At the HSE12s level, the (100) AlBN2 surface (space group P-4m2, tetragonal) (4.2 Å thick film) shows an electron affinity χ of 3.68 eV.

According to BEEF-vdW, the (100) surface of Cd4ZnS4Te (space group I-4m2) (4.1 Å film) has an electron affinity χ of 3.99 eV.

According to DFT (r2SCAN), the (11-20) ScInS2 surface (space group P63/mmc, hexagonal) (5.5 Å thick film) has an electron affinity χ of 3.23 eV.

At the BEEF-vdW level, the (001) LiCrGe2O6 surface (space group C2/c, monoclinic) (10.2 Å thick film) shows an electron affinity χ of 5.44 eV.

According to DFT (PBEsol), the (010) surface of Mg2Pb2Se3Te (space group P1) (8.3 Å film) has an electron affinity χ of 3.56 eV.

At the HISS level, the (001) GdLuO3 surface (space group Pnma, orthorhombic) (8.4 Å thick film) shows an electron affinity χ of 1.82 eV.

According to hybrid DFT (HSE06), the (010) Cu2GeS3 surface (space group Fdd2, orthorhombic) (11.2 Å thick film) has an electron affinity χ of 4.18 eV.

At the HISS level, the (11-20) surface of Cd4Se3Te (space group R3m) (4.4 Å film) shows an electron affinity χ of 3.41 eV.

At the optPBE-vdW level, the (010) surface of La2NiTiO6 (space group P21/c) (5.5 Å film) shows an electron affinity χ of 4.03 eV.

According to rVV10, a two-dimensional structure of SiS (space group Cmc21, orthorhombic) (4-layer-thick film) (remark: doubtful: the cells may differ in a second way, such as a distortion that only some of them made, so their differences needn't come from the stated change) has an electron affinity χ of 4.79 eV.

According to hybrid DFT (HSE06), the (110) Ca2RuRhO6 surface (space group C2/m, monoclinic) (8.9 Å thick film) (remark: doubtful) has an electron affinity χ of 4.82 eV.

At the optB88-vdW level, the (100) Pb3CdS4 surface (space group Imm2, orthorhombic) (4.1 Å thick film) shows an electron affinity χ of 2.90 eV.